Calculated properties

1. Na2CaGeCl6 [R3]: vdW-DF-C09 volume 24.9 Å³/atom
2. Cs2La2ZnCdSe6 [Amm2]: r2SCAN+D4 calculated smallest direct gap 2.607 eV